We ran MACE-MPA-0 (machine-learned potential) on K2VNbO6 in Fm-3m and found that its mean atomic volume is 12.4 Å^3/atom.